DFT results

At the RPA@r2SCAN level, InScO2 (R-3m) shows a formation energy of -1.86 eV atom⁻¹.

According to GGA-PBEsol, MoVN (P3m1) (on the lattice of TiVN) has an in-plane ρλ product of 6.227 10⁻¹⁶ Ω m² and a product of resistivity and electron mean free path along the c direction of 5.169 10⁻¹⁶ Ω m².

At the r²SCAN level, MgGeP2O8 (C2/m) (+1% uniaxial strain along [001]) shows a lattice parameter a of 7.670 Å, a cell length b of 5.135 Å, a lattice parameter c of 6.425 Å, a volumetric mass density of 3.765 g/cm^3, a mean nearest-neighbour distance of 1.591 Å and a minimum first-shell distance around Mg of 1.968 Å.

According to PET-OMAD-S (machine-learned potential), KAgTe (P-6m2) has a lowest ω_opt(Γ) (< 0 if imaginary) of 53.22 1/cm.

According to HSE06, CaYZn (Cm) has a theoretical electronic band gap of 0.00 eV.

At the PET-MAD-S 1.6+D3(BJ) (machine-learned potential) level, NaAsTe2 (R3m) shows a cell volume per atom of 28.2 Å3/atom.

At the r²SCAN level, NbRh (Pm-3m) (on the lattice of MnRh) shows a DOS near E_F (about ±0.2 eV) of 1.439 states/eV per atom and an average Fermi velocity of 4.716 10⁵ m/s.

According to TPSS, KBiNb2O6 (P4mm) (remark: doubtful: it includes the strain energy of another functional's geometry) has a formation energy of -2.15 eV atom⁻¹.

At the GGA-PBEsol level, SrMgZn2Al2 (P-3m1) (remark: without LO-TO splitting) shows a highest optical phonon frequency at Γ of 287 1/cm.

According to GGA-PBEsol, ZrN (P-62m) (+2.4% biaxial strain in the (0001) plane, other dimensions held) has a DOS near E_F (about ±0.2 eV) of 0.694 states/eV per atom, an E_strain of 23.20 meV atom⁻¹ and a mean in-plane stress σ_∥ (positive = tensile) of 11.45 GPa.

According to HSE06, Rh2Al2Sn (P-3m1) (on the lattice of Rh2In2Sn) (remark: without LO-TO splitting) has a highest optical phonon frequency at Γ of 224 1/cm.

At the GGA-PBEsol level, Ti3NbC2N2 (P4mm) shows an elastic stiffness constant C33 of 636.4 GPa, an elastic stiffness constant C44 of 176.6 GPa, a Poisson's ratio (Voigt–Reuss–Hill average) of 0.219, an isotropic aggregate V_P of 9.695 km s⁻¹, an isotropic aggregate V_S of 5.814 km s⁻¹ and a θ_D from elastic constants of 891.0 K.